DFT results

Calculations on Y6PbGeC2 (space group Fm-3m) with PET-MAD-S 1.6 (machine-learned potential) yield a speed of sound (shear waves, polycrystal) of 3.115 km/s and a θD from the mean sound velocity of 360.5 K.

Calculations on the Hf-Cr-Ir compound Hf2CrIr (space group No. 123) with DFT-PBEsol yield a speed of sound (shear waves, polycrystal) of 2.117 km/s and a θD from the mean sound velocity of 278.0 K.

With MACE-MPA-0 (machine-learned potential), we obtain for CsRbNa2SeS (space group Imm2) a speed of sound (shear waves, polycrystal) of 1.834 km/s and a θD from the mean sound velocity of 192.3 K.

With MACE-MPA-0 (machine-learned potential), we obtain for B2 K4 Li1 Na1 P4 (space group No. 8) a speed of sound (shear waves, polycrystal) of 2.404 km/s and a θD from the mean sound velocity of 271.6 K.

With SevenNet-l3i5 (machine-learned potential), we obtain for the Co-Ni-Pt compound Co21Ni2Pt (space group No. 71) a speed of sound (shear waves, polycrystal) of 2.747 km/s and a θD from the mean sound velocity of 409.1 K.

With PET-MAD-S 1.6 (machine-learned potential), we obtain for Cd3 Hg1 Se1 Te4 Zn1 (space group No. 6) a speed of sound (shear waves, polycrystal) of 1.572 km/s and a θD from the mean sound velocity of 164.6 K.

Calculations on Ir8Te9S3 (space group P1) with PET-OMAD-S+D3(BJ) (machine-learned potential) yield a speed of sound (shear waves, polycrystal) of 2.383 km/s and a θD from the mean sound velocity of 291.8 K.

Calculations on the yttrium tantalum niobium germanide Y2TaNb3Ge4 (space group No. 21) with PET-OMAD-S (machine-learned potential) yield a speed of sound (shear waves, polycrystal) of 2.084 km/s and a θD from the mean sound velocity of 262.0 K.

With DFT-HSE06, we obtain for Ca1 Cu3 Ge2 O12 Si2 (space group No. 12) a speed of sound (shear waves, polycrystal) of 5.263 km/s and a θD from the mean sound velocity of 840.2 K.

Calculations on Ag1 Au3 Mg2 Sr2 Zn2 (space group No. 5) with PET-MAD-S 1.6 (machine-learned potential) yield a speed of sound (shear waves, polycrystal) of 1.493 km/s and a θD from the mean sound velocity of 177.8 K.

With PET-OMat-S (machine-learned potential), we obtain for the zirconium ruthenium platinum germanide Zr2RuPtGe2 (space group No. 26) a speed of sound (shear waves, polycrystal) of 2.691 km/s and a θD from the mean sound velocity of 347.1 K.

With vdW-DF3-opt2, we obtain for Ge1 O6 Pb2 Si1 (space group No. 225) a speed of sound (shear waves, polycrystal) of 3.545 km/s and a θD from the mean sound velocity of 527.6 K.

Calculations on the strontium platinum hydride SrPtH4 (space group No. 71) with DFT-PBEsol yield a speed of sound (shear waves, polycrystal) of 1.730 km/s and a θD from the mean sound velocity of 252.4 K.

Calculations on Au2 Co3 Cu2 N2 Ni1 (space group No. 69) with SevenNet-0 (machine-learned potential) yield a speed of sound (shear waves, polycrystal) of 1.854 km/s and a θD from the mean sound velocity of 274.6 K.

With DFT-r2SCAN, we obtain for V5RuFe4 (space group P4/mmm) (remark: doubtful) a speed of sound (shear waves, polycrystal) of 3.601 km/s and a θD from the mean sound velocity of 507.1 K.

With DFT-PBEsol, we obtain for Co4NiCu (space group P3m1) a speed of sound (shear waves, polycrystal) of 3.221 km/s and a θD from the mean sound velocity of 489.1 K.

With DFT-PBEsol, we obtain for BaCaCoNaN (space group Imma) a speed of sound (shear waves, polycrystal) of 2.539 km/s and a θD from the mean sound velocity of 302.6 K.

With vdW-DF2, we obtain for Ga4 S1 Se1 Si2 (space group No. 82) a speed of sound (shear waves, polycrystal) of 2.793 km/s and a θD from the mean sound velocity of 315.1 K.

Calculations on the Mn-Fe-Ni compound MnFe4Ni5 (space group No. 83) with DFT-PBEsol yield a speed of sound (shear waves, polycrystal) of 3.364 km/s and a θD from the mean sound velocity of 504.4 K.

Calculations on Pb8 S1 Se1 Te6 (space group No. 2) with DFT (LDA) yield a speed of sound (shear waves, polycrystal) of 1.897 km/s and a θD from the mean sound velocity of 200.9 K.

Calculations on TaNbPd4 (space group Cmmm) with DFT-r2SCAN yield a speed of sound (shear waves, polycrystal) of 2.161 km/s and a θD from the mean sound velocity of 289.1 K.

Calculations on the zinc phosphide ZnP2 (space group No. 33) with PBEsol+D3(BJ) yield a speed of sound (shear waves, polycrystal) of 3.471 km/s and a θD from the mean sound velocity of 433.1 K. In the lab, ZnP2 (α, P41212) shows a Debye temperature of 465 K.

With DFT-PBEsol, we obtain for the strontium lead oxide Sr3PbO4 (space group No. 221) a speed of sound (shear waves, polycrystal) of 2.869 km/s and a θD from the mean sound velocity of 370.1 K.

Calculations on As2 P1 Sc4 Se1 (space group No. 123) with DFT-r2SCAN yield a speed of sound (shear waves, polycrystal) of 3.779 km/s and a θD from the mean sound velocity of 458.9 K.